Computed values

According to DFT-r2SCAN, a TiSi/Si (111) Schottky junction, with interfacial Ag has an interfacial energy γ of 1.46 J/m^2. At the DFT-r2SCAN level, a Pd2Ge/ZnO (000-1) Schottky junction shows an interfacial energy γ of 1.41 J/m^2. At the DFT-r2SCAN level, Ti2N on SiGe(110) shows an interfacial energy γ of 1.12 J/m^2. At the DFT-r2SCAN level, Ni2Si on 4H-SiC(0001) shows an interfacial energy γ of 1.92 J/m^2. At the DFT-r2SCAN level, a VRh3/ZnO (0001) Schottky junction shows an interfacial energy γ of 1.39 J/m^2. According to DFT-r2SCAN, a Ni3Si/Si (001) Schottky junction, with interfacial In has an interfacial energy γ of 0.81 J/m^2. At the DFT-r2SCAN level, a CaSi/Ge (001) Schottky junction shows an interfacial energy γ of -0.02 J/m^2. At the DFT-r2SCAN level, a ScAg4/InAlAs2 (110) Schottky junction shows an interfacial energy γ of 0.25 J/m^2. At the DFT-r2SCAN level, a Lu3Si5/Si (001) Schottky junction, with interfacial Mo shows an interfacial energy γ of 0.80 J/m^2. According to DFT-r2SCAN, NbRh3 on N-terminated diamond(001) has an interfacial energy γ of 3.66 J/m^2. At the DFT-r2SCAN level, an YAg/3C-SiC (001) Schottky junction shows an interfacial energy γ of 1.36 J/m^2. According to DFT-r2SCAN, RhAs on AlGaN2(0001) has an interfacial energy γ of 1.22 J/m^2. According to DFT-r2SCAN, a LaH2/AlGaN2 (10-10) Schottky junction has an interfacial energy γ of 0.45 J/m^2. According to DFT-r2SCAN, Lu5Si3 on Si(001), with segregated Mg has an interfacial energy γ of 0.84 J/m^2. According to DFT-r2SCAN, a VIr3/diamond (110) Schottky junction has an interfacial energy γ of 3.71 J/m^2. At the DFT-r2SCAN level, ScAu on α-Ga2O3(0001) shows an interfacial energy γ of -5.50 J/m^2. At the DFT-r2SCAN level, GdB6 on c-BN(001) shows an interfacial energy γ of 3.63 J/m^2. At the DFT-r2SCAN level, TiP on SiGe(110) shows an interfacial energy γ of 1.32 J/m^2. At the DFT-r2SCAN level, IrGa on AlGaN2(000-1) shows an interfacial energy γ of 1.95 J/m^2. According to DFT-r2SCAN, a NiGe/AlGaN2 (10-10) Schottky junction has an interfacial energy γ of 1.83 J/m^2. According to DFT-r2SCAN, a ScPd2Ga/N-terminated diamond (111) Schottky junction has an interfacial energy γ of 4.22 J/m^2. At the DFT-r2SCAN level, a NiGa/ZnO (000-1) Schottky junction shows an interfacial energy γ of 1.13 J/m^2. At the DFT-r2SCAN level, an ErAs/4H-SiC (000-1) Schottky junction shows an interfacial energy γ of 2.32 J/m^2. At the DFT-r2SCAN level, a Sc3Si5/Si (110) Schottky junction, with interfacial Ti shows an interfacial energy γ of 0.29 J/m^2.